{"compound": "CoTa3S6", "space_group": "P6322, no. 182", "method": "r2SCAN meta-GGA", "average volume per atom [Å^3/atom]": 17}
{"compound": "Nb16InPbSi6C8", "space_group": "P-62m, no. 189", "method": "r2SCAN meta-GGA", "average volume per atom [Å^3/atom]": 14}
{"compound": "KTlTe2", "space_group": "I4/mcm, no. 140", "method": "r2SCAN+rVV10", "average volume per atom [Å^3/atom]": 34}
{"compound": "Rb32AcTi7O31F", "space_group": "P1", "method": "r2SCANh", "average volume per atom [Å^3/atom]": 22}